| formula | symmetry | theory | result |
|---|---|---|---|
| BaCaAu2Al2 | P-3m1 | DFT (r2SCAN) | unsigned quadrupole coupling constant (QCC) of Ca 0.741 MHz; Ca NQR frequency ν_NQR (highest line) 0.159 MHz; Vzz at the Al nucleus 3.49 ×10²¹ V/m²; (Vxx − Vyy)/Vzz at the Al site 0.00; unsigned quadrupole coupling constant (QCC) of Al 12.4 MHz; Al NQR frequency ν_NQR (highest line) 3.71 MHz |
| Na2Pb3US6 | C2/m | r²SCAN+rVV10 | shortest U–S bond length 2.70 Å; shortest Pb–S bond length 2.87 Å; shortest Na–S bond length 2.89 Å |